Q: What does BEEF-vdW give for the Vac_Ga^0 defect (site 3 of 3) in Mg2PdGa8 (P4/mmm, tetragonal) (33-atom host supercell)?
A: The density of states N(E) averaged over approximately EF ± 0.4 eV is 0.362 states/eV per atom.

Q: What does DFT (r2SCAN) give for the Zr2O (001) surface (P4_2/mnm, tetragonal) (8.1-Å-thick slab)?
A: The vacuum work function is 3.34 eV.

Q: What does DFT (r2SCAN) give for ordered ZnSe0.4Te0.6 (Imm2, orthorhombic)?
A: The average electron effective mass is 0.12 m₀.

Task: estimate the MS-B86bl result for the NbVRu2 (110) surface (P4/mmm, tetragonal) (4.1-Å-thick slab).
Answer: vacuum work function 4.34 eV

Q: What does hybrid DFT (HSE06) give for the Vac_Si^0 defect in Ta3Si2 (P4/mbm, tetragonal) (30-atom host supercell)?
A: The density of states N(E) averaged over approximately EF ± 0.4 eV is 0.353 states/eV per atom.

Q: What does hybrid DFT (HSE06) give for the Pt_Cr defect in CrGa2AlO6 (R3, rhombohedral) (substituted fraction x = 1/4) (remark: doubtful: it includes the strain energy of another functional's geometry)?
A: The substitution energy is 6.66 eV.

Q: What does hybrid DFT (HSE06) give for the ordered CdSe0.6Te0.4 (010) surface (R3m, rhombohedral) (6.6-Å-thick slab)?
A: The surface energy per unit area is 0.28 J m⁻².

Q: What does DFT-PBEsol give for Tl substituting for Ga (5-fold site) in Ba2CuGa3Al4 (C222) (1 in 9)?
A: The density of states N(E) averaged over approximately EF ± 0.4 eV is 0.366 states/eV per atom.

Task: estimate the HISS result for a (110) film of ScAuAg (about 7 Å thick).
Answer: computed energy gap 0.00 eV

Task: estimate the DFT (r2SCAN) result for As substituting for Se (site 2 of 3) in Cs2P2MnSe6 (P21/c) (8.33% As).
Answer: unit cell dimension a 6.510 Å, unit cell dimension b 13.22 Å, lattice parameter c 9.963 Å, d_avg (doped site to nearest atom) 2.192 Å and ΔV_atom/V_atom 0.181 %

Q: What does DFT (LDA) give for Ta6SnAu (Pm-3) (remark: doubtful: it includes the strain energy of another functional's geometry)?
A: The Ta3Sn–Ta3Au mixing energy (Pm-3n endmembers as reference) is 30.66 meV atom⁻¹.

Q: What does MACE-MPA-0 (machine-learned potential) give for La4Lu2IrTe2 (Amm2, orthorhombic) (remark: doubtful: the cell and its end members may not have kept one structure)?
A: The La6IrTe2–Lu6IrTe2 mixing energy (P-62m endmembers as reference) is 99.78 meV atom⁻¹.

Q: What does BEEF-vdW give for the PdAuIn2 (10-10) surface (P-3m1, trigonal) (7.3-Å-thick slab)?
A: The density of states N(E) averaged over approximately EF ± 0.2 eV is 0.472 states/eV per atom.

Q: What does HSE06+D3(BJ) give for the S_W^0 defect in Ta2WMoS8 (P3m1, trigonal) (48-atom supercell, elemental reference states) (remark: doubtful: it includes the strain energy of another functional's geometry)?
A: The ΔEf is 6.54 eV.

Task: estimate the DFT (r2SCAN) result for Ta3Pd (Cmmm, orthorhombic).
Answer: atomic volume 17.1 Å³ per atom

Q: What does r²SCAN+SOC give for V substituting for Ta in TaNb2Mo3 (Cmm2) (1 in 4) (remark: doubtful: it includes the strain energy of another functional's geometry)?
A: The substitution energy is 0.11 eV.

Task: estimate the hybrid DFT (HSE06) result for the W_Sn defect in D019 Fe3Sn (substituted fraction x = 1/6).
Answer: density of states N(E) averaged over approximately EF ± 0.4 eV 0.387 states/eV per atom, spin polarization ratio near the Fermi energy -28.97 %, total spin moment per cell 52.01 Bohr magnetons and largest local magnetic moment (spin contribution) 3.147 Bohr magnetons

Q: What does HSE12 give for the Vac_Co^0 defect in TiCoSn (P6_3/mmc, hexagonal) (36-atom host supercell)?
A: The density of states N(E) averaged over approximately EF ± 0.4 eV is 0.484 states/eV per atom.

Q: What does hybrid DFT (HSE06) give for the Co_Ti^0 defect (12-fold site) in Ti2NbCo3 (Imma, orthorhombic) (24-atom host supercell)?
A: The density of states N(E) averaged over approximately EF ± 0.4 eV is 0.393 states/eV per atom, the spin polarization ratio near the Fermi energy is 27.35 %, the total spin moment per cell is 16.54 Bohr magnetons and the largest local magnetic moment (spin contribution) is 2.122 Bohr magnetons.

Q: What does HSE12s give for Sr3InO (Pm-3m, cubic)?
A: The density of states N(E) averaged over approximately EF ± 0.4 eV is 0.560 states/eV per atom.

Task: estimate the DFT (r2SCAN) result for the Ti5In4 (110) surface (I4/mmm, tetragonal) (14.3-Å-thick slab).
Answer: density of states N(E) averaged over approximately EF ± 0.2 eV 0.941 states/eV per atom

Task: estimate the HSEsol result for the N_i^0 defect in Mn5Fe3 (Cmmm, orthorhombic) (32-atom host supercell) (remark: doubtful: the result may owe much to the strain of another method's geometry).
Answer: total spin moment per cell 108.3 Bohr magnetons and largest local magnetic moment (spin contribution) 3.758 Bohr magnetons

Q: What does AM05 give for the In_Pd defect (next to 3 Al and 8 Mg) in Mg4Pd2GaAl (P-6m2, hexagonal) (substituted fraction x = 1/8) (remark: doubtful)?
A: The density of states N(E) averaged over approximately EF ± 0.4 eV is 0.254 states/eV per atom.

Q: What does DFT (r2SCAN) give for the Vac_Cd^0 defect (site 4 of 6) in Cd6SeTe5 (P3m1, trigonal) (36-atom host supercell) (remark: doubtful: the moment doesn't fit the electron count, so bands are partly filled on this k-mesh)?
A: The total spin moment per cell is 1.292 Bohr magnetons and the largest local magnetic moment (spin contribution) is 0.168 Bohr magnetons.

Q: What does PBEsol+SOC give for a neutral Sb vacancy in USbTe (P4/nmm) (24-atom cell) (remark: doubtful)?
A: The total spin moment per cell is 16.79 Bohr magnetons.

Task: estimate the r²SCAN+rVV10 result for the Vac_Ta^0 defect (site 1 of 4) in Ta4NbMoC3 (P3m1, trigonal) (36-atom host supercell).
Answer: density of states N(E) averaged over approximately EF ± 0.4 eV 0.359 states/eV per atom

Task: estimate the hybrid DFT (HSE06) result for the Vac_Br^0 defect in Rb2CdCl2Br2 (I4/mmm, tetragonal) (35-atom supercell, elemental reference states) (remark: doubtful: it includes the strain energy of another functional's geometry).
Answer: ΔEf 3.20 eV

Q: What does DFT (r2SCAN) give for the Rb2SiH5F (100) surface (I4mm, tetragonal) (5.7-Å-thick slab)?
A: The computed Eg (direct) is 3.278 eV.

Task: estimate the vdW-DF-cx result for the Ti_Nb defect (site 3 of 5) in TaNb12Sb3 (Pmmm, orthorhombic) (Ti doping level: 8.33%).
Answer: density of states N(E) averaged over approximately EF ± 0.4 eV 0.862 states/eV per atom

Q: What does SevenNet-0+D3(BJ) (machine-learned potential) give for La4HF3Cl8 (Imm2, orthorhombic)?
A: The atomic volume is 23.1 Å³ per atom.

Q: What does optB88-vdW give for ZrPt7Si2 (I4/mmm, tetragonal)?
A: The density of states N(E) averaged over approximately EF ± 0.2 eV is 0.222 states/eV per atom.

Task: estimate the r²SCAN+SOC result for the Vac_Y^0 defect (next to 4 Se and 2 Te) in ordered YTe0.5Se0.5 (P4mm, tetragonal) (32-atom supercell, elemental reference states) (remark: doubtful: it includes the strain energy of another functional's geometry).
Answer: ΔEf 1.13 eV